DFT results

Ca-Cu-In compound CaCuIn2 in #63 | r2SCAN meta-GGA | bulk modulus B 58 GPa
MnPd4 in I4/m | r2SCAN meta-GGA | average formation energy E_f for a vacancy set 1.38 eV
Pr-Ni-Ga compound Pr3Ni4Ga4 in #217, (211) surface | RPBE | energy of nitrogen adsorption with the revised Perdew–Burke–Ernzerhof (RPBE) functional -1.05 eV
Ag2CdSnSe3S in #8, neutral V_{Se} defect, selenium chemical potential at its upper limit | r2SCAN+rVV10 | formation energy E_f 1.59 eV
ScGeSe in P4/nmm | r2SCAN meta-GGA | shear modulus μ 49 GPa | elastic modulus (E) 124 GPa
V7Ga in I4/mmm, no spin | r2SCAN meta-GGA | mass per unit volume 6.59 g/cm3 | cohesive energy per atom 4.53 eV atom⁻¹ | electronic DOS g(EF) 1.461 per eV per atom
magnesium mercury iron sulfide (Mg3Hg12FeS16) in #217 | r2SCAN+rVV10 (remark: the magnetic order is undecided) | net spin moment 0.00 Bohr magnetons per atom
Bi2OF4 in #15, (100) surface | band alignment in G0W0 (on r2SCAN's bands) (remark: about 0.9 eV less on a face of like energy) | ionization energy (G0W0) 9.12 eV | EA (G0W0, most stable surface) 2.65 eV
silver vanadium technetium fluoride (Ag8V7TcF48) in #2 | r2SCAN meta-GGA | mass per unit volume 4.13 g/cm3 | E_hull (compound itself excluded from the hull) 1 meV atom⁻¹ | cohesive energy per atom 4.12 eV atom⁻¹
Cd4SeS3 in #31, Ga_{i} defect | r2SCAN+rVV10 | ΔV_rel(Ga_i) 21.9 Å^3 | change in the cell's net magnetic moment due to a single gallium interstitial 0.00 μ_B
Bi5PS6 in #12, (20-1) surface | r2SCAN meta-GGA (remark: perhaps lowered by a distortion) | specific surface energy 0.48 J/m²
Ni-Rh-Bi compound NiRhBi2 in #164 | r2SCAN meta-GGA | mean atomic volume 20.2 Å³ per atom
K2(NO2)(NO3) in #1, (-111) surface | r2SCAN meta-GGA | specific surface energy 0.16 J/m²
Sc4SiS3 in #139, O_{i} defect | r2SCAN meta-GGA | binding energy of a single interstitial O atom 2.77 eV | ΔV_rel(O_i) 9.1 Å^3 | change in the cell's net magnetic moment due to a single oxygen interstitial 0.00 μ_B
SmAsO4 in I41/a | HSE06 hybrid DFT (remark: 4f levels left out) | theoretical bandgap energy 6.17 eV
C14 ZrOs2, (0001) surface | r2SCAN meta-GGA | specific surface energy 2.91 J/m²